First-principles data

## short-circuited TiN(111)/wz-Al0.67Sc0.33N(0001)/TiN(111) heterostructure with each electrode terminated by its Ti plane, 8 cation planes thick, ordered alloy with zigzag chains of the rarer cation, rock-salt TiN strained to fit the film, abrupt single-domain model, with 1/3 H added for each outermost cation at its top interface, polarized toward the top interface
LDA on r²SCAN+rVV10 geometries results
remark: not checked against measurements; the electrode is strained by up to 5.6%; includes any change in the interface's reconstruction
hydrogenation energy of the interface relative to the stoichiometric one, referenced to H2 at 0 K, uncorrected: -1.26 eV per H added